DFT results

Calculations on a vacancy–B defect pair (V<sub>C</sub>–B<sub>C</sub>) in 4H-CSi (4H polytype, charge 0, spin 1/2, on the quasi-cubic site of C and the quasi-cubic site of C, about C1 symmetry, nucleus: Si with 3 C at 1.87 to 1.92 Å, 3.21 Å from the atom with the most spin) with DD-PBE0 on HSE06 geometries yield a Voronoi atomic spin population ρ of 0.171 electrons.

Calculations on Zn on Si's site next to Zn on Si's site in diamond cubic Si (space group Fd-3m) (charge +1, spin 1/2, about C2h symmetry, nucleus: Si with 4 Si at 2.35 to 2.36 Å, 3.79 Å from the atom with the most spin, mean of 4 alike) with DD-PBE0 on HSE06 geometries (remark: probably depends on the cell's size; sensitive to the k-mesh) yield a Voronoi atomic spin population ρ of 0.017 electrons.

With r2SCAN on HSE06 geometries, we obtain for a vacancy of O in Si2N2O (space group Cmc21) (charge -1, spin 1/2, about C1 symmetry, nucleus: Si with 1 O at 1.63 Å and 3 N at 1.72 to 1.74 Å, 4.85 Å from the atom with the most spin) a Voronoi atomic spin population ρ of 0.011 electrons.

Calculations on interstitial N in β-Si3N4 (space group P63/m) (charge -2, spin 1/2, about C1 symmetry, nucleus: Si with 5 N at 1.76 to 1.86 Å, 1.76 Å from the atom with the most spin) with DD-PBE0 on HSE06 geometries (remark: this charge is never the stable one) yield a Voronoi atomic spin population ρ of -0.009 electrons.